r2SCAN meta-GGA run on Gd5In3O (gadolinium indium oxide) (I4/mcm), (101) slab, outermost layer In, subsurface 3 Gd finished: work function Φ = 3.57 eV
HSE06 hybrid DFT run on MgSnP2 (magnesium tin phosphide) (I-42d), gadolinium atom occupying a magnesium lattice site (remark: further charges may be stable; 4f levels left out) finished: (+/0) defect level above the top of the valence band = 2.07 eV, (+/0) defect level below the bottom of the conduction band = 0.02 eV
r2SCAN meta-GGA run on NbVP (Pnma), dilute Mn solute (remark: it replaces V) finished: enthalpy of dissolution per solute atom at saturation = 0.13 eV, volume change of the host lattice = -0.6 Å³ per solute atom, magnetic moment of the solute atom = 2.7 μB
r²SCAN+rVV10 run on ordered CdTe0.875Se0.125 (F-43m), (110) slab, outermost layer Cd4Te3Se, subsurface Cd4Te4, from the bulk band edges finished: electron affinity (EA) = 4.55 eV
r²SCAN+U+rVV10 run on Cs3Cr2Br9 (cesium chromium bromide) (P63/mmc), (0001) slab, outermost layer Cs, subsurface 3 Br finished: half the trace of the surface stress tensor (tensile positive) = 0.1 N/m
r²SCAN+rVV10 run on La2OSe2 (Pnma), (100) slab, outermost layer Se, subsurface La finished: calculated electronic band gap of the surface = 2.11 eV
HSE06 hybrid DFT run on YRhO3 (yttrium rhodium oxide) (Pnma), (100) slab, outermost layer 2 O, subsurface Y, from the bulk band edges finished: electron affinity (EA) = 3.04 eV
HSE06 hybrid DFT run on wurtzite ZnTe (P63mc), (11-20) surface, ending in ZnTe over ZnTe, from the bulk band edges finished: electron affinity (EA) = 3.18 eV; vs lab value: ZnTe (zincblende, F-43m): electron affinity 3.53 eV
r²SCAN with HSE06 band edges run on Cd3O5Si (P4/nmm), phosphorus atom occupying a silicon lattice site (remark: Its formation energy is below zero at every Fermi level, so either the crystal takes up this defect in bulk, or a competing phase that would limit it isn't listed) finished: (+/0) defect level above the top of the valence band = 2.50 eV, (+/0) defect level below the bottom of the conduction band = 0.02 eV
r²SCAN+rVV10 run on Sn(SO4)2·2H2O (P21/c) finished: exfoliation energy (E_exf) = 23.0 meV Å⁻², energy per atom required to isolate a layer from the bulk = 36 meV per atom, interlayer binding energy without relaxation of the isolated layer = 46.2 meV Å⁻², ionization potential (IP) of the isolated layer = 8.79 eV
r²SCAN+U run on NiO4S (Cmcm), (112) slab, outermost layer O, subsurface O and O finished: outward shift δz of outer O atoms with respect to mid-slab = 0.79 Å
r²SCAN+rVV10 run on Mg3Se2Te (Cc), (010) slab, outermost layer MgTeSe, subsurface Mg, from the bulk band edges finished: ionization potential = 6.35 eV
r2SCAN meta-GGA run on h-BN (P63/mmc), B on N's site next to interstitial H finished: Eb for B_N^{×} + H_i^{•} → (B_N–H_i)^{•} (positive if bound) = 0.68 eV, Eb for B_N′ + H_i^{•} → (B_N–H_i)^{×} (positive if bound) = 2.99 eV, Eb for B_N^{×} + H_i′ → (B_N–H_i)′ (positive if bound) = 2.86 eV
r2SCAN meta-GGA run on Fe5Si3 (Im-3m), (100) surface, ending in 4 Fe over FeSi3 finished: work function Φ = 4.38 eV
r2SCAN meta-GGA run on SrGeWO6 (P312), (11-20) surface, ending in half a plane of O over half a plane of O and O finished: E − E_VBM of occupied surface states = 0.75 eV, half the trace of the surface stress tensor (tensile positive) = -0.9 N/m
r²SCAN+rVV10 run on PaSbS4 (C2/m) finished: energy above hull (E_hull) = 57 meV per atom, cohesive energy = 4.77 eV atom⁻¹, crystal density = 5.02 g/cm3, formation enthalpy with spin-orbit coupling = -1.118 eV atom⁻¹
r2SCAN meta-GGA run on K3Pt2O4 (potassium platinum oxide) (Cmcm), (111) slab, outermost layer K, subsurface O finished: work function Φ = 3.47 eV
r2SCAN meta-GGA run on Ba2Mn3Sb2O2 (I4/mmm), dilute Cu solute (remark: it replaces Mn) finished: enthalpy of dissolution per solute atom at saturation = 0.33 eV, volume change of the host lattice = -9.4 Å³ per solute atom
r²SCAN with HSE06 band edges run on BaSr2O3 (barium strontium oxide) (P-3m1), oxygen vacancy defect, Wyckoff 2d, x = 1/3, y = 2/3, z = 0.82 (remark: further charges may be stable) finished: no-phonon line energy for hole trapping by the defect in charge state +1 = 2.48 eV, Franck-Condon shift dFC for capture of a hole by a center of charge +1 = 0.69 eV, average phonon energy for hole capture in charge state +1 = 40 meV, S (Huang–Rhys, lower bound) for h⁺ capture at q = +1 = 17.4, classical hole capture barrier from the configuration coordinate diagram (initial charge +1) = 1.16 eV, luminescence band maximum for radiative capture of a hole by the defect with charge +1 = 1.79 eV
r2SCAN meta-GGA run on 2H-S2W, complex of a nitrogen atom occupying a sulfur lattice site and a niobium atom occupying a tungsten lattice site finished: (0/-) defect level above the top of the valence band = 0.17 eV, (-/2-) defect level above the top of the valence band = 0.61 eV
r2SCAN meta-GGA run on SrLa2Ta2N6 (I4/mmm), (103) surface, ending in N over La and N finished: half the trace of the surface stress tensor (tensile positive) = 0.3 N/m
r2SCAN meta-GGA run on Y2PdSi3 (yttrium palladium silicide) (Fmmm), (100) slab, outermost layer 1.5 Y (out of 2 Y), subsurface PdSi3 and, on the other side, outermost layer 0.5 Y (out of 2 Y), subsurface PdSi3 finished: average surface formation energy = 1.76 J m-2, azimuthally averaged mean surface stress (tensile > 0) = 0.0 N/m
r2SCAN meta-GGA run on La3Co2B2N3 (I4/mmm), (001) surface, ending in N over La and, on the other side, ending in LaN over N finished: average surface formation energy = 0.82 J m-2, azimuthally averaged mean surface stress (tensile > 0) = 2.6 N/m
r²SCAN+rVV10 run on PbTe3 (lead telluride) (P4/mmm), (001) slab, outermost layer 2 Te, subsurface PbTe finished: work function Φ = 5.26 eV